{"compound": "monoclinic RuBiSb", "space_group": "P2₁/c", "method": "HSE06", "calculated energy gap [eV]": 0.31}
{"compound": "tetragonal HgGeSb₂(110) slab", "space_group": "I4̄2d", "system": "6.7 Å thick film", "method": "LDA", "remark": "doubtful: it includes the strain energy of another functional's geometry", "surface formation energy [J m-2]": 0.57}
{"compound": "tetragonal MnFe₂CoNi₂(110) slab", "space_group": "P4/mmm", "system": "5.2 Å thick film", "method": "PBEsol", "remark": "doubtful", "largest local magnetic moment (spin contribution) [μB]": 3.832}
{"compound": "cubic KVCl₆", "space_group": "F4̄3m", "method": "PET-OMat-S (machine-learned potential)", "bulk modulus K [GPa]": 7}
{"compound": "In3Al2P5", "space_group": "Cm", "method": "r²SCAN", "length of lattice vector a [angstrom]": 7.015, "unit cell dimension b [angstrom]": 4.051, "lattice parameter c [angstrom]": 16.74}
{"compound": "orthorhombic Cd₃S₂Te(010) slab", "space_group": "Fdd2", "system": "19.2 Å thick film", "method": "PBEsol", "IP [eV]": 5.66}
{"compound": "CaRuBi2O8", "space_group": "P2/m", "system": "neutral O vacancy (site 1 of 3), 24-atom cell", "method": "r²SCAN", "electronic density of states near the Fermi level (within about 0.4 eV) [states/eV per atom]": 0.422}
{"compound": "hexagonal ordered Hf₀.₅Ti₀.₅As₀.₅P₀.₅", "space_group": "P6₃mc", "system": "neutral Ti self-interstitial, supercell of 32 atoms", "method": "r2SCAN+rVV10", "electronic density of states near the Fermi level (within about 0.4 eV) [states/eV per atom]": 0.379}
{"compound": "tetragonal La₂Pd₃Zn₄Al", "space_group": "P4̄m2", "system": "neutral La-on-Pd antisite (8-fold site), supercell of 30 atoms", "method": "HSE06", "electronic density of states near the Fermi level (within about 0.4 eV) [states/eV per atom]": 0.475}
{"compound": "orthorhombic HfTi₂B₄", "space_group": "Immm", "system": "substitutional vanadium on the Ti site, 1 in every 10 substituted", "method": "HSE06", "electronic density of states near the Fermi level (within about 0.4 eV) [states/eV per atom]": 0.216}
{"compound": "orthorhombic Zr₅CN₄(010) slab", "space_group": "Immm", "system": "9.1 Å thick film", "method": "r2SCAN+D3(BJ)-ATM", "electronic density of states near the Fermi level (within about 0.2 eV) [states/eV per atom]": 0.304}
{"compound": "monoclinic Zr₂Mo₃Si₄", "space_group": "P2₁/c", "system": "neutral Si vacancy (next to 5 Mo, 1 Si and 3 Zr), 36-atom supercell, elemental reference states", "method": "PBEsol", "E_f [eV]": 2.71}
{"compound": "monoclinic GaAl₂Te₃", "space_group": "C2/m", "method": "r2SCAN+rVV10", "remark": "doubtful: it includes the strain energy of another functional's geometry", "formation energy per atom [eV/atom]": -0.44}
{"compound": "trigonal Au₂AgInSb(112̄0) slab", "space_group": "P3m1", "system": "8.6 Å thick film", "method": "r2SCAN+SOC", "remark": "doubtful: it includes the strain energy of another functional's geometry", "surface formation energy [J m-2]": 0.56}
{"compound": "rhombohedral FeCo₃Ni", "space_group": "R3m", "system": "substitutional Ru on the Fe site, 1 in every 7 substituted", "method": "SOGGA", "remark": "doubtful: it includes the strain energy of another functional's geometry", "ΔE_sub [eV]": 0.40}
{"compound": "Ta3NbMo2", "space_group": "P4/mmm", "method": "r²SCAN", "electronic density of states near the Fermi level (within about 0.4 eV) [states/eV per atom]": 0.960}
{"compound": "triclinic Au₃GeSb", "space_group": "P1̄", "method": "MS-PBEl", "remark": "doubtful: it includes the strain energy of another functional's geometry", "formation energy per atom [eV/atom]": -0.04}
{"compound": "monoclinic PdSnSe₄", "space_group": "C2/m", "system": "nanosheet, 1L", "method": "SCAN+rVV10", "conduction band minimum below the vacuum level [eV]": 5.15}
{"compound": "monoclinic Pb₆S₄SeTe", "space_group": "Cm", "system": "substitutional P on the S site (site 4 of 4), 1 in every 12 substituted", "method": "r2SCAN+rVV10", "calculated max. energy gap near EF [eV]": 1.087, "calculated energy separation between the highest filled and lowest empty states [eV]": 0.000}
{"compound": "monoclinic Ba₂CaPt₇B₂", "space_group": "C2/m", "system": "neutral Pt self-interstitial, 36-atom supercell, elemental reference states", "method": "rev-vdW-DF2", "remark": "doubtful: it includes the strain energy of another functional's geometry", "E_f [eV]": 4.17}
{"compound": "trigonal YPtPdIn", "space_group": "P3̄m1", "system": "neutral Y-on-In antisite (next to 6 Pd), 32-atom supercell, elemental reference states", "method": "PBEsol", "E_f [eV]": -0.02}
{"compound": "Al2InSb3", "space_group": "Cmc21", "method": "r²SCAN", "S-wave velocity of the polycrystalline material [km/s]": 2.459, "elastic Debye temperature θD [K]": 258.5}
{"compound": "triclinic BaSiTe₃(100) slab", "space_group": "P1̄", "system": "11.3 Å thick film", "method": "PBEsol", "IP [eV]": 4.48}
{"compound": "monoclinic NbP₄", "space_group": "C2/c", "method": "r²SCAN", "formation energy per atom [eV/atom]": -0.42}
{"compound": "monoclinic LaFeSi₂", "space_group": "P2₁/m", "method": "HSE06", "calculated energy gap [eV]": 0.00}
{"compound": "trigonal Sr₂TeI₂", "space_group": "P3̄m1", "method": "HSE06+D3(BJ)", "calculated max. energy gap near EF [eV]": 3.517, "calculated energy separation between the highest filled and lowest empty states [eV]": 3.517}
{"compound": "triclinic NbTa₄Mo", "space_group": "P1̄", "method": "r²SCAN", "volume per atom [Å^3/atom]": 17.6}
{"compound": "tetragonal Ti₃InAl₂", "space_group": "P4/mmm", "method": "PBEsol", "formation energy per atom [eV/atom]": -0.35}
{"compound": "TiSn₂Pt₂Se₁₀", "system": "nanosheet", "method": "TM", "IP [eV]": 5.70}
{"compound": "Pd4Zn2GaSn", "space_group": "P4/mmm", "system": "neutral Zn vacancy (14-fold site), 32-atom cell, from the pure elements", "method": "PBEsol", "E_f [eV]": 0.72}
{"compound": "orthorhombic ordered In₀.₈Ga₀.₂P₀.₈Sb₀.₂(010) slab", "space_group": "Imm2", "system": "8.4 Å thick film", "method": "HSE06", "IP [eV]": 4.94}
{"compound": "monoclinic InSb₅Se₄Te₅", "space_group": "Cm", "system": "nanosheet, 1L", "method": "r2SCAN+D3(BJ)", "formation energy per atom [eV/atom]": -0.18}